First-principles data

crystal  symmetry  case  theory  remark  result
MoNb2CN2  P-6m2, hexagonal  indium replacing molybdenum, 1 in 4  PBEsol  doubtful: it includes the strain energy of another functional's geometry  substitution energy 4.11 eV
O3-type NaCrS2  R-3m  (11-20) surface, 3.5 Å film  PBEsol  -  magnetic moment 0.75 μB/atom
trigonal selenium  -  substitutional iodine, 1 in 27  r²SCAN+D3(BJ)  -  computed gap between filled and empty levels 0.000 eV
Hf3NbC4  R-3m  neutral Hf vacancy (site 2 of 2), 32-atom cell, from the pure elements  PBE  -  formation energy 8.76 eV
Li4GeS2O2  Cmcm, orthorhombic  -  vdW-DF  -  formation energy -1.57 eV/atom
C49 titanium disilicide(001) surface  Cmcm, orthorhombic  3.6 Å film  PBE  -  density of states within about 0.2 eV of the Fermi level 0.753 states/eV per atom
ordered AlP0.75Sb0.25  R3m, rhombohedral  neutral aluminum vacancy (site 4 of 4), 32-atom cell  PBE  -  mean outward shift of the defect site's first shell of neighbours -0.061 Å; largest shift of a host atom 0.173 Å
AlGa2Ta(100) surface  I-4m2, tetragonal  5.7 Å film  PBE  -  work function 4.26 eV
AlGaNP(11-20) surface  R3m, rhombohedral  3.5 Å film  PBE  -  electron affinity 3.44 eV
palladium  -  substitutional platinum, 1 in 27  r2SCAN  doubtful  density of states within about 0.4 eV of the Fermi level 1.530 states/eV per atom
NbTaO5  Pmc2_1, orthorhombic  -  MACE-MPA-0 (machine-learned potential)  doubtful: it relaxed to a cell whose proportions differ from the given one's by over 8%  bulk modulus 36 GPa
SnMg2Li(010) surface  Cm, monoclinic  8.1 Å film  LDA  -  surface energy 0.60 J/m2